First-principles data

Q: What does r2SCAN+rVV10 give for a bilayer of WSSe (Se-W-S from the bottom) on WSSe (S-W-Se from the bottom) with its upper layer shifted 1/6 of the cell's long diagonal from AbA AbA stacking (at +2% biaxial strain, sites lettered from the bottom, anions in capitals, AbA BcB is at 1/3) (remark: not checked against measurements)?
A: The total energy relative to the AbA BcB configuration is 41.81 meV per unit cell, the distance from the top atomic plane of the lower layer to the bottom atomic plane of the upper layer is 3.639 angstrom and the electrostatic potential jump from the vacuum below to the vacuum above is -7.3 mV.